Calculated properties

r2SCAN run on B12Ta in Fm-3m finished: atomic volume = 8 Å³ per atom
ensemble Monte Carlo (on r2SCAN's valleys corrected by HSE06) run on cadmium silicon diphosphide in Pna2_1, bands: hse06, direction: fastest, kelvin: 600, field: 100, length: 50 (remark: with couplings borrowed from higher states) finished: electron v_d,max (600 K) = 0.41 10⁷ cm/s, field strength at which the electron drift velocity rises to 90% of its maximum (T = 600 K) = 140 kV/cm, electron drift velocity reduction from E_peak to 2E_peak (T = 600 K) = 2 %, 600 K electron drift velocity under an applied field of 100 kV/cm = 0.33 10⁷ cm/s, average electron energy at 100 kV/cm and 600 K = 0.140 eV, transient electron drift velocity averaged over the initial 50 nm at 100 kV/cm and 600 K = 0.32 10⁷ cm/s
Boltzmann equation in PET-MAD, on a structure that the potential relaxed and DFT didn't run on NbV3P4O20 in C2, temperature: 300 finished: MLIP-BTE fraction of phonon thermal conductivity arising from intermode tunneling at room temperature = 6.90 %, MLIP-BTE ratio of four-phonon to total scattering for heat-conducting modes at room temperature = 6.3 %, thermal-conductivity-weighted median phonon mean free path at room temperature from the BTE with a machine-learning interatomic potential = 38.8 nm, phonon thermal conductivity along a at room temperature from the BTE with MLIP force constants = 9.57 W m-1 K-1, phononic thermal conductivity κ_ph parallel to the crystallographic b axis at room temperature from the BTE with a machine learning potential (MLP) = 3.11 W m-1 K-1, κ_ph ∥ c (300 K, BTE, ML potential) = 8.74 W m-1 K-1
HSE06 run on NaO2Ta in P2_1/m finished: calculated band gap = 0.9 eV